DFT results

According to r2SCAN+rVV10, a free-standing (111) film of 5 cation layers cut from cubic P-43m HfO2 (bare, held to its symmetry) (remark: not checked against measurements; keeps its phase only while its symmetry is held) has a mean cation–O bond length for 3-coordinate O on the higher-vacuum-level side of 2.21 Å, an average Bader charge of 3-fold cation-coordinated oxygen at the higher-vacuum-level surface of -1.35 e, a mean cation–O bond length for 4-coordinate O on the higher-vacuum-level side of 2.19 Å and an average Bader charge of 4-fold cation-coordinated oxygen at the higher-vacuum-level surface of -1.34 e.